## Hf3InN (#63)
PET-OMAD-S (machine-learned potential) results
Hill shear modulus: 73.22 GPa
Young's modulus (Voigt–Reuss–Hill average): 186.6 GPa
Poisson's ratio (Hill): 0.274
polycrystalline longitudinal sound velocity: 4.304 km s⁻¹
polycrystalline transverse sound velocity: 2.400 km s⁻¹
θD^el: 307.3 K

## NbWAu2 (#47)
OFR2 results
near-Fermi-level density of states (DOS, window half-width ≈ 0.2 eV): 0.835 states/eV per atom
average vF: 4.549 10⁵ m/s

## argutite (germanium dioxide), [001] axis strained uniaxially by -0.8%
revPBE0 results
computed Eg: 4.57 eV
observed: unstrained GeO2 (rutile, P42/mnm): optical gap 5.35 eV (direct-allowed transition)

## Mg5PdIn (#123)
SG4 results
lowest ω_opt(Γ) (< 0 if imaginary): 97.27 cm⁻¹

## NaPS2 (#160)
TASK results
computed minimum direct energy gap: 1.717 eV

## PbSc2RuO6 (R3), +2% biaxial strain in the (0001) plane
HSE06 hybrid DFT results
maximum local spin moment: 1.349 μB
strain energy: 8.607 meV atom⁻¹
average in-plane stress (σxx + σyy)/2 (tensile > 0): 5.418 GPa

## KNaLiAlH6 (F-43m)
DFT (PBEsol) results
remark: doubtful: the cell and its end members may not have kept one structure
K2LiAlH6–Na2LiAlH6 mixing energy (Fm-3m endmembers as reference): 5.300 meV atom⁻¹

## Ge5Sn (#44)
PET-OMat-S (machine-learned potential) results
lattice thermal conductivity at 300 K, averaged over x, y and z: 20.51 W m⁻¹ K⁻¹
average lattice thermal conductivity of the isotopically pure crystal at 300 K: 22.09 W m⁻¹ K⁻¹

## Cs3KAu2AsP (Pm), +2% biaxial strain in the (001) plane
HSE06 hybrid DFT results
computed Eg: 1.51 eV

## RuAl7 (#47)
DFT (PBEsol) results
compression modulus: 110 GPa

## A15 Ta3Ge
DFT (PBEsol) results
lowest ω_opt(Γ) (< 0 if imaginary): 33.86 cm⁻¹

## Rb2ZrBr6 (I4/m)
PET-OMat-S (machine-learned potential) results
formation energy from the elements: -1.79 eV per atom

## iron monoboride (FeB) (#187), +2.25% (11-20) biaxial strain
r2SCAN meta-GGA results
a-axis lattice constant: 2.666 Å
lattice parameter c: 2.734 Å
density: 6.705 g cm⁻³
mean nearest-neighbour distance: 2.043 Å
minimum distance from Fe to its nearest neighbors: 2.043 Å
d_max from Fe to its first coordination shell: 2.059 Å
observed: unstrained FeB (Pnma): density 6.75 g/cm³

## LuTaS4 (#13)
HSE06 hybrid DFT results
avg. 1NN shell distance (S site): 2.392 Å

## BaCdOTe (#186)
PET-OMAD-S+D3(BJ) (machine-learned potential) results
V/N: 26.3 Å³/atom

## ordered Ga1.5Al0.5NP (#8), [010] axis strained uniaxially by +1.5%
B1WC results
computed minimum direct energy gap: 1.038 eV

## BeMgSi2As4 (I-42m), on the lattice of BeMgGe2As4
HSE06 hybrid DFT results
computed minimum direct energy gap: 0.991 eV

## Al2BP3 (#44), +2.25% (001) biaxial strain
DFT-LDA results
strain energy: 9.052 meV atom⁻¹
average in-plane stress (σxx + σyy)/2 (tensile > 0): 3.755 GPa

## YScAg4 (#12)
HSE06 hybrid DFT results
computed Eg: 0.00 eV

## manganese (Mn) (#166), at 15 GPa
r2SCAN meta-GGA results
near-Fermi-level density of states (DOS, window half-width ≈ 0.2 eV): 1.234 states/eV per atom
average vF: 3.123 10⁵ m/s

## Al2InGa (P4/mmm)
HSE06 hybrid DFT results
remark: doubtful
near-Fermi-level density of states (DOS, window half-width ≈ 0.2 eV): 0.387 states/eV per atom
average vF: 11.44 10⁵ m/s

## Ba4Sr2Te5S (#8)
DFT (PBEsol) results
hole effective mass (harmonic mean over directions): 0.395 m₀
Hill shear modulus: 19.82 GPa
Young's modulus (Voigt–Reuss–Hill average): 49.97 GPa
maximum phonon frequency at Γ (simulation cell): 169.8 cm⁻¹
Ba2SrS3–Ba2SrTe3 mixing energy (P-3m1 endmembers as reference): 23.32 meV atom⁻¹
Poisson's ratio (Hill): 0.260

## ordered Cs1.5RbLi0.5Sb (#166)
SevenNet-0+D3(BJ) (machine-learned potential) results
compression modulus: 9 GPa

## Pt4AgTiCu4 (#47), at 10 GPa
r2SCAN meta-GGA results
lowest ω_opt(Γ) (< 0 if imaginary): 47.29 cm⁻¹